First-principles data

| formula | symmetry | functional | result |
|---|---|---|---|
| Sr2MgPd3Sn4 | P-4m2 | r²SCAN | cell volume per atom 24.0 Å^3/atom |
| monoclinic C₁₈H₁₄BrNO | P2₁, no. 4 | r2SCAN+rVV10 shifted to the HSE06 gap | static refractive index n(0) 2.01; electronic contribution to the dielectric constant 4.03; refractive index at a wavelength of 589 nm 2.28; birefringence Δn at long wavelengths 0.408; birefringence at 589 nm 0.712; direct absorption edge (α = 1 μm⁻¹) 2.49 eV |
| tetragonal Rh₂MoIn | P4/mmm, no. 123 | r²SCAN | bulk modulus B 216 GPa |
| Ce4NbO10 | R-3m | r2SCAN+U | cell volume per atom 12.9 Å^3/atom |
| monoclinic Zr₃Sn₄Sb₂ | C2, no. 5 | r²SCAN | formation energy -0.49 eV/atom |
| Rb2NbNiS4 | Fddd | r2SCAN+rVV10 | sulfur electric field gradient (Vzz) 5.51 ×10²¹ V/m²; EFG asymmetry (S) 0.21; S quadrupolar coupling magnitude 9.25 MHz; highest S NQR frequency 4.66 MHz |
| trigonal Ba₃ScRu₂O₉ | P3̄m1, no. 164 | r²SCAN | unscreened plasma frequency 1.77 eV; vF,rms 3.08 ×10⁵ m/s; resistivity–mean free path product (ρλ) 48.8 ×10⁻¹⁶ Ω m²; smallest principal plasma frequency 0.12 eV; maximum Drude plasma frequency 2.17 eV; ρλ along the most favorable axis 32.6 ×10⁻¹⁶ Ω m² |
| cubic LaAu₅ | F4̄3m, no. 216 | r²SCAN | stiffness coefficient c11 148 GPa; stiffness coefficient c12 107 GPa; stiffness coefficient c44 16.7 GPa |
| K4BeP2 | R-3m | r2SCAN+rVV10 shifted to the HSE06 gap | computed onset energy in excess of the band gap Eg 0.73 eV; direct absorption edge (α = 10 μm⁻¹) 2.98 eV; α at 589 nm (direct transitions only) 0.071 per μm; ideal solar cell efficiency η (thickness L = 0.5 μm, direct absorption) 9.2 % |
| rhombohedral Hf₂RuAl₃ | R3̄m, no. 166 | r²SCAN | 5d orbital population per Hf atom (occupied states) 3.0; band center ε_5d − EF of occupied Hf states -1.95 eV; 4d orbital population per Ru atom (occupied states) 7.5; band center ε_4d − EF of occupied Ru states -2.45 eV; 3p orbital population per Al atom (occupied states) 2.3; band center ε_3p − EF of occupied Al states -3.46 eV |
| tetragonal Mg₃Rh₄Ge | P4/mmm, no. 123 | r²SCAN | unscreened intraband plasma energy 5.71 eV; lowest principal unscreened plasma frequency 5.50 eV; lowest-energy plasmon 18.34 eV; LSPR quality factor −ε′/ε″ (λ = 633 nm) 0.15; αs (opaque sample) 41 %; daylight transmittance of a 10 nm film 27 % |
| orthorhombic MgBi₂ | Cmcm, no. 63 | r2SCAN+rVV10 | interband ε2 at 3 eV 17; interband ε2 at 5 eV 7.3 |
| rhombohedral Hf₃NbC₂N₂ | R3̄m, no. 166 | r²SCAN | average Bader volume of Hf 11.0 Å3; average Bader volume of Nb 11.2 Å3; average Bader volume of C 12.5 Å3; average Bader volume of N 12.4 Å3 |
| monoclinic Ag₂Al₂Se₃S | C2, no. 5 | r²SCAN | bulk modulus 55.2 GPa |
| hexagonal Y₃Ag₃Ge₂Si | P6̄2m, no. 189 | r²SCAN | αs (opaque sample) 51 %; daylight transmittance of a 10 nm film 24 %; spectral extent of optical hyperbolicity 0.00 eV; mean imaginary part of the interband dielectric function from 800 to 2500 nm 19 |
| Y3RhIr2Zn3 | P-62m | r²SCAN | yttrium electric field gradient (Vzz) 3.82 ×10²¹ V/m²; EFG asymmetry (Y) 0.97; rhodium electric field gradient (Vzz) -3.05 ×10²¹ V/m²; EFG asymmetry (Rh) 0.00; zinc electric field gradient (Vzz) -2.08 ×10²¹ V/m²; EFG asymmetry (Zn) 0.01 |
| Sr4Ag3Zn | Pmm2 | r²SCAN | ρ × λ (worst axis) 32.0 ×10⁻¹⁶ Ω m² |
| trigonal Sc₆Sn₂O | P3̄m1, no. 164 | r²SCAN | shear modulus 49.3 GPa; Young's modulus of elasticity 124 GPa; Poisson's ratio 0.26; mass density 4.84 g/cm³; bulk modulus 85.1 GPa; elastic anisotropy (universal index) 0.10 |
| Sc2FeSnC | P4/mmm | r²SCAN | total magnetic moment per atom 0.00 μB/atom |
| hexagonal TmHg₃ | P6₃/mmc, no. 194 | r²SCAN | reflectivity at 450 nm 63 %; reflectivity at 550 nm 68 %; reflectivity at 633 nm 76 %; reflectivity at 650 nm 76 % |
| tetragonal Ba₂Ca₂Sb₂F | I4/mmm, no. 139 | r2SCAN+rVV10 | Ca quadrupolar coupling magnitude 2.32 MHz; highest Ca NQR frequency 0.498 MHz; antimony electric field gradient (Vzz) -0.29 ×10²¹ V/m²; EFG asymmetry (Sb) 0.00; Sb quadrupolar coupling magnitude 3.86 MHz; highest Sb NQR frequency 1.16 MHz |
| cubic LaY₃O₆ | Ia3̄, no. 206 | HSE | computed Eg^dir 5.53 eV; computed band gap with SOC 5.44 eV |
| Nb5Si3N | P63/mcm | r²SCAN | interband ε2 at 0.5 eV 89; interband ε2 at 0.75 eV 67; interband ε2 at 1 eV 46; interband ε2 at 1.25 eV 39; interband ε2 at 1.5 eV 31; interband ε2 at 2 eV 21 |
| tetragonal Pd₂CuZn | P4/mmm, no. 123 | r²SCAN | Pd 4d contribution to N(EF) in states per eV per Pd atom 0.097; Cu 3d contribution to N(EF) in states per eV per Cu atom 0.11; Zn 3d contribution to N(EF) in states per eV per Zn atom 0.006 |